First-principles data

r2SCAN meta-GGA predicts that gallium aluminum arsenide (GaAl$_2$As$_3$) (I-4m2) (+1.2% biaxial strain in the (110) plane) (remark: without LO-TO splitting) has a highest phonon wavenumber at q = 0 (without LO–TO splitting) of 390 cm⁻¹. r2SCAN meta-GGA gives ordered Sc$_{0.25}$Ga$_{0.25}$Al$_{0.5}$N (Cmmm) (+2% biaxial strain in the (100) plane) (remark: without LO-TO splitting) a highest phonon wavenumber at q = 0 (without LO–TO splitting) of 733 cm⁻¹.